DFT results

PET-MAD-S 1.6 (machine-learned potential) run on Al3N4Sc (Pm-3m), +3% strain applied along the [110] axis (remark: without LO-TO splitting) finished: highest zone-center phonon frequency = 747 cm⁻¹
GFN1-xTB (tight binding) run on NbWMo2Se8 (P-6m2) (remark: doubtful: it relaxed to a cell whose proportions differ from the given one's by over 8%; without LO-TO splitting) finished: highest zone-center phonon frequency = 302 cm⁻¹